First-principles data

Ni2IrSn4 [C2/m]; r2SCAN; ⟨q$_{Bader}$⟩(Ni) -0.33 e; ⟨q$_{Bader}$⟩(Ir) -1.14 e; ⟨q$_{Bader}$⟩(Sn) 0.45 e
silver sulfide AgS [P6$_3$/mmc, hexagonal]; r2SCAN; ⟨q$_{Bader}$⟩(Ag) 0.45 e; ⟨q$_{Bader}$⟩(S) -0.45 e
CsNa2SbS4 [I-42m]; r2SCAN+rVV10; ⟨q$_{Bader}$⟩(Cs) 0.80 e; ⟨q$_{Bader}$⟩(Na) 0.86 e; ⟨q$_{Bader}$⟩(Sb) 1.69 e; ⟨q$_{Bader}$⟩(S) -1.05 e
rubidium gallium zirconium chloride RbGaZrCl$_6$ [P$\bar{3}$1c, trigonal]; r2SCAN+rVV10; ⟨q$_{Bader}$⟩(Rb) 0.89 e; ⟨q$_{Bader}$⟩(Ga) 0.79 e; ⟨q$_{Bader}$⟩(Zr) 2.45 e; ⟨q$_{Bader}$⟩(Cl) -0.69 e
La-Co-Ni-Rh compound La$_8$CoNi$_2$Rh [P2/m, monoclinic]; r2SCAN; ⟨q$_{Bader}$⟩(La) 0.93 e; ⟨q$_{Bader}$⟩(Co) -1.79 e; ⟨q$_{Bader}$⟩(Ni) -1.77 e; ⟨q$_{Bader}$⟩(Rh) -2.07 e
Hf2RhAu [P4/mmm]; r2SCAN; ⟨q$_{Bader}$⟩(Hf) 1.60 e; ⟨q$_{Bader}$⟩(Rh) -1.68 e; ⟨q$_{Bader}$⟩(Au) -1.52 e
Sc-Zn-Al compound Sc$_3$Zn$_2$Al$_3$ [Cmcm, orthorhombic]; r2SCAN; ⟨q$_{Bader}$⟩(Sc) 1.45 e; ⟨q$_{Bader}$⟩(Zn) -1.86 e; ⟨q$_{Bader}$⟩(Al) -0.21 e
sodium gallium phosphide Na$_6$GaP$_3$ [P$\bar{1}$, triclinic]; r2SCAN; ⟨q$_{Bader}$⟩(Na) 0.80 e; ⟨q$_{Bader}$⟩(Ga) 0.58 e; ⟨q$_{Bader}$⟩(P) -1.80 e